First-principles data

When GaAlSe3 in Cmc21 (+2.4% biaxial strain in (010), no Poisson relaxation) is calculated with r²SCAN+D3(BJ), the average nearest-neighbor distance is 2.439 Å, the minimum first-shell distance around Al is 2.539 Å and the largest Al–ligand distance in the first coordination shell is 2.691 Å.
When Cs4CdZnGe2 in C2/m (+3% biaxial strain in (001), no Poisson relaxation) is calculated with r2SCAN meta-GGA, the average nearest-neighbor distance is 3.201 Å, the minimum first-shell distance around Ge is 2.428 Å and the largest Ge–ligand distance in the first coordination shell is 2.604 Å.
When Pb3GeSi10 in R3m (on the lattice of Sn3GeSi10) is calculated with r2SCAN meta-GGA, the average nearest-neighbor distance is 2.385 Å and the mean distance between the lead site and the 4 closest atoms is 2.611 Å.
When Ba2ScBiSn2O9 in Cmmm (cell parameters taken from Ba2ScBiPb2O9) is calculated with r2SCAN meta-GGA, the average nearest-neighbor distance is 2.243 Å and the mean distance between the tin site and the 6 closest atoms is 2.103 Å.
We ran r2SCAN meta-GGA on Al4BPAs4 in Imm2 (cell parameters taken from Ga4BPAs4) and found that its average nearest-neighbor distance is 2.341 Å and its mean distance between the aluminum site and the 4 closest atoms is 2.407 Å.
When ilmenite-type ZnGeO3 in R-3 (+1.5% shear strain between [1-100] and [0001]) is calculated with HSE06 hybrid DFT, the average nearest-neighbor distance is 1.894 Å, the minimum first-shell distance around Zn is 1.998 Å and the largest Zn–ligand distance in the first coordination shell is 2.010 Å.
We ran r2SCAN meta-GGA on Sc2Hf6AsP3 in Amm2 (on the lattice of Sc2Ti6AsP3) and found that its average nearest-neighbor distance is 2.577 Å and its mean first-shell distance ⟨R⟩ for the Hf site is 2.783 Å.
We ran DFT (PBEsol) on MnFeCoPt in I-4m2 (cell parameters taken from MnFeCoNi) and found that its average nearest-neighbor distance is 2.447 Å and its mean distance between the platinum site and the 12 closest atoms is 2.447 Å.
When Co2B3 in P63/mmc (on the lattice of Ru2B3) is calculated with r2SCAN meta-GGA, the average nearest-neighbor distance is 2.045 Å and the mean distance between the cobalt site and the 7 closest atoms is 2.183 Å.
When SnS in Cmcm (cell parameters taken from ZnS) is calculated with r²SCAN+rVV10, the average nearest-neighbor distance is 2.595 Å and the mean distance between the tin site and the 5 closest atoms is 2.638 Å.
We ran r2SCAN meta-GGA on TiPd in P4/nmm (on the lattice of TiAu) and found that its average nearest-neighbor distance is 2.659 Å and its mean distance between the palladium site and the 14 closest atoms is 2.986 Å.
We ran DFT (PBEsol) on AuCu3-type UAl3 (uniaxially strained by +2.25% along [001], zero transverse strain) (remark: not the ground state) and found that its average nearest-neighbor distance is 2.983 Å, its minimum first-shell distance around U is 2.983 Å and its largest U–ligand distance in the first coordination shell is 3.017 Å.
We ran r2SCAN meta-GGA on Hf11Ru in Immm (cell parameters taken from Nb11Ru) and found that its average nearest-neighbor distance is 2.704 Å and its mean first-shell distance ⟨R⟩ for the Hf site is 2.983 Å.
When SmCo3B2 in P6/mmm (-3.6% uniaxial strain along [0001], other dimensions held) is calculated with DFT (PBEsol), the average nearest-neighbor distance is 2.145 Å, the minimum first-shell distance around Sm is 2.787 Å and the largest Sm–ligand distance in the first coordination shell is 2.915 Å.
When In3Ag2Co2Sb3 in P3m1 (cell parameters taken from In3Cu2Co2Sb3) is calculated with r2SCAN meta-GGA, the average nearest-neighbor distance is 2.586 Å and the mean distance between the silver site and the 8 closest atoms is 2.781 Å.
We ran r²SCAN+D3(BJ) on HgGaSSe in P63mc (on the lattice of InGaSSe) and found that its average nearest-neighbor distance is 2.505 Å and its mean distance between the mercury site and the 4 closest atoms is 2.663 Å.
We ran r2SCAN meta-GGA on eta-AuSn4 in Ccce (+1.8% shear, axes [001] and [100]) and found that its average nearest-neighbor distance is 2.890 Å, its minimum first-shell distance around Sn is 2.885 Å and its largest Sn–ligand distance in the first coordination shell is 3.082 Å.
We ran HSE06 hybrid DFT on Cs2CuAuCl2Br4 in I4/mmm (uniaxially strained by -3% along [100], zero transverse strain) and found that its average nearest-neighbor distance is 2.635 Å, its minimum first-shell distance around Br is 2.456 Å and its largest Br–ligand distance in the first coordination shell is 2.935 Å.
We ran r2SCAN meta-GGA on ZrCu8 in I4/mmm (cell parameters taken from ZrPt8) and found that its average nearest-neighbor distance is 2.707 Å and its mean distance between the copper site and the 12 closest atoms is 2.807 Å.
We ran r2SCAN meta-GGA on YScSe in P4/nmm (+1.6% biaxial strain in (001), no Poisson relaxation) and found that its average nearest-neighbor distance is 2.946 Å, its minimum first-shell distance around Sc is 2.904 Å and its largest Sc–ligand distance in the first coordination shell is 2.910 Å.
We ran r2SCAN meta-GGA on Sr2Ti2As2OF2 in I4/mmm (on the lattice of Sr2Ti2Sb2OF2) and found that its average nearest-neighbor distance is 2.427 Å and its mean distance between the arsenic site and the 4 closest atoms is 2.751 Å.
When NbMo3SSe7 in P3m1 (+1.6% biaxial strain in (0001), no Poisson relaxation) is calculated with r²SCAN+rVV10, the average nearest-neighbor distance is 2.539 Å, the minimum first-shell distance around Nb is 2.583 Å and the largest Nb–ligand distance in the first coordination shell is 2.584 Å.
We ran r2SCAN meta-GGA on CuAsTe in Pbcn (cell parameters taken from CuAsSe) and found that its average nearest-neighbor distance is 2.322 Å and its mean distance between the tellurium site and the 4 closest atoms is 2.469 Å.
When BiVSe4 in Pnna (cell parameters taken from BiTaSe4) is calculated with DFT (PBEsol), the average nearest-neighbor distance is 2.504 Å and the mean distance between the vanadium site and the 6 closest atoms is 2.521 Å.